{"compound": "wurtzite GaSb(10-10) surface", "space_group": "No. 186", "system": "t_film = 11.2 Å", "method": "HSE06@PBE", "CBM depth below vacuum [eV]": 3.80, "observed": "GaSb (cubic, F-43m): electron affinity 4.06 eV (300 K)"}
{"compound": "Si4GeC3", "space_group": "No. 215", "system": "neutral Si-on-C antisite defect (SiC), 64-atom host supercell", "method": "r²SCAN", "mean radial displacement of the defect's first coordination shell (positive outward) [angstrom]": 0.304, "greatest distance moved by any host atom [angstrom]": 0.309}
{"compound": "MoSSe", "space_group": "No. 156", "system": "neutral missing Se atom (VSe) (site 4 of 4), 36-atom host supercell", "method": "PBE+D3(BJ)", "mean radial displacement of the defect's first coordination shell (positive outward) [angstrom]": -0.030, "greatest distance moved by any host atom [angstrom]": 0.043}
{"compound": "alpha-Si3N4", "space_group": "No. 159", "system": "Ge on the N site (GeN) (site 2 of 4), 1/16 substitution", "method": "PBE+D3(BJ)", "remark": "doubtful: it includes the strain energy of another functional's geometry", "substitution energy [eV]": 6.89}
{"compound": "Ti3S4", "space_group": "No. 176", "method": "GGA-PBEsol", "average DOS within approximately ±0.4 eV of the Fermi level [states/eV per atom]": 0.459}
{"compound": "La2PbS4", "space_group": "No. 122", "system": "Au on the Pb site (AuPb), 1/4 substitution", "method": "GGA-PBE", "calculated largest gap near E_F [eV]": 1.454, "calculated E_gap (HOMO-LUMO) [eV]": 0.000}
{"compound": "Pd(001) surface", "space_group": "No. 225", "system": "t_film = 15.5 Å", "method": "WC", "vacuum work function [eV]": 5.08, "observed": "Pd (Fm-3m): work function 4.98 eV (average value)"}
{"compound": "Sc2GaAlN4", "space_group": "No. 123", "method": "MACE-MPA-0 (machine-learned potential)", "VRH shear modulus G [GPa]": 123.6, "polycrystalline Young's modulus (Hill) [GPa]": 306.8, "second-order elastic constant C11 [GPa]": 417.2, "second-order elastic constant C12 [GPa]": 71.65, "second-order elastic constant C13 [GPa]": 131.4, "second-order elastic constant C33 [GPa]": 286.9}
{"compound": "ordered Sn0.2Si0.3Ge0.5", "space_group": "No. 8", "method": "GGA-PBEsol", "average DOS within approximately ±0.4 eV of the Fermi level [states/eV per atom]": 0.100}
{"compound": "O'3-NaNiO2(100) surface", "system": "t_film = 10.0 Å", "method": "GGA-PBEsol", "average DOS within approximately ±0.2 eV of the Fermi level [states/eV per atom]": 0.266, "spin polarisation in the vicinity of the Fermi level [%]": -81.22, "largest on-site spin moment [μ_B]": 0.656}
{"compound": "SiGe", "space_group": "Cmc21", "system": "neutral Si vacancy, under +2.4% of biaxial strain in the (10-10) plane, 32-atom cell, Ge-rich", "method": "PET-OMat-S (machine-learned potential)", "formation energy [eV]": 2.79}
{"compound": "Al4PAs3", "space_group": "Pmm2", "system": "neutral Al-on-P antisite, under -2.4% of biaxial strain in the (001) plane, 32-atom cell, from the pure elements", "method": "SevenNet-l3i5 (machine-learned potential)", "formation energy [eV]": 3.40}
{"compound": "YGe3", "space_group": "No. 15", "system": "Lu on the Y site (LuY), 1/8 substitution", "method": "r²SCAN", "average DOS within approximately ±0.4 eV of the Fermi level [states/eV per atom]": 0.307}
{"compound": "Bi2Sb2Se3Te3", "space_group": "No. 8", "method": "DFT-LDA", "remark": "doubtful: it relaxed to a cell whose proportions differ from the given one's by over 8%", "enthalpy of formation [eV per atom]": -0.23}
{"compound": "HfTaSe4", "system": "Cl substituting for Se (next to 1 Hf and 2 Ta) in a sheet, under -3% of biaxial strain in its plane, 12.5% Cl", "method": "GGA-PBEsol", "remark": "doubtful", "vacuum work function [eV]": 5.02}
{"compound": "ScRu", "system": "(110) film, slab thickness of about 9 Å", "method": "LDA+SOC", "calculated band gap [eV]": 0.00}
{"compound": "MnSe", "space_group": "No. 166", "system": "neutral missing Se atom (VSe), 28-atom host supercell", "method": "PBEsol+U", "total spin moment per cell [μ_B]": 0.000, "largest on-site spin moment [μ_B]": 4.517}
{"compound": "Na4IrO4(001) surface", "space_group": "No. 87", "system": "t_film = 9.4 Å", "method": "PW91", "remark": "doubtful: it includes the strain energy of another functional's geometry", "surface energy γ [J m⁻²]": 0.44}
{"compound": "AuAg3(0001) surface", "space_group": "No. 194", "system": "t_film = 11.8 Å", "method": "GGA-PBEsol", "mean nearest-neighbour distance [angstrom]": 2.860, "vertical distance between the film's topmost and bottommost nuclei [angstrom]": 9.391, "minimum interatomic distance [angstrom]": 2.857}
{"compound": "HfZr2Se6", "space_group": "No. 148", "system": "sheet, 1 monolayer", "method": "DFT-LDA", "VBM depth below vacuum [eV]": 5.82}
{"compound": "HfTiSiGe(010) surface", "space_group": "No. 6", "system": "t_film = 5.5 Å", "method": "MACE-MPA-0 (machine-learned potential)", "surface energy γ [J m⁻²]": 1.65}
{"compound": "RhCo(11-20) surface", "space_group": "No. 187", "system": "t_film = 5.2 Å", "method": "SevenNet-l3i5 (machine-learned potential)", "surface energy γ [J m⁻²]": 2.16}
{"compound": "TiSiO4", "space_group": "No. 65", "system": "N on the O site (NO) (next to 1 Si and 2 Ti), 1/16 substitution", "method": "GGA-PBEsol", "calculated largest gap near E_F [eV]": 0.645, "calculated E_gap (HOMO-LUMO) [eV]": 0.036}
{"compound": "Sn4HfGe3N8", "space_group": "No. 6", "method": "optB88-vdW", "CBM effective mass [m0]": 0.60}
{"compound": "CoZnAsBr", "space_group": "R3m", "system": "(11-20) surface, 7.0 Å film", "method": "DFT-LDA", "remark": "doubtful", "average DOS within approximately ±0.2 eV of the Fermi level [states/eV per atom]": 0.578}
{"compound": "LaTiSi2", "space_group": "Pmn21", "system": "(100) surface, 3.7 Å film", "method": "GGA-PBEsol", "vacuum work function [eV]": 3.09}
{"compound": "SrAs2O6(11-20) surface", "space_group": "No. 162", "system": "t_film = 9.8 Å", "method": "MACE-MPA-0 (machine-learned potential)", "surface energy γ [J m⁻²]": 0.80}
{"compound": "Na2LiGaAs2(110) surface", "space_group": "No. 64", "system": "t_film = 13.9 Å", "method": "GGA-PBE", "surface energy γ [J m⁻²]": 0.50}
{"compound": "Si3CGe2", "space_group": "No. 119", "system": "Sb on the Ge site (SbGe), x_Sb = 25%", "method": "DFT-LDA", "cell parameter a [angstrom]": 3.642, "cell length c [angstrom]": 15.77, "average distance from the dopant site to its 4 nearest neighbors [angstrom]": 2.513}
{"compound": "W2Mo2S5Te3", "space_group": "No. 8", "system": "sheet, layer count 2", "method": "PBE+D3(BJ)", "energy of cleavage [J m⁻²]": 0.50}
{"compound": "GaSc2Al3N6", "space_group": "No. 38", "system": "C on the N site (CN) (site 3 of 6), x_C = 16.7%", "method": "GGA-PBEsol", "cell parameter a [angstrom]": 4.322, "lattice parameter b [angstrom]": 4.276, "cell length c [angstrom]": 12.71, "average distance from the dopant site to its 6 nearest neighbors [angstrom]": 2.141, "ΔV/V (per-atom volumes) [%]": 2.114}
{"compound": "In2TeS", "space_group": "Pmn21", "system": "(100) surface, 8.4 Å film", "method": "GGA-PBE", "VBM depth below vacuum [eV]": 5.30}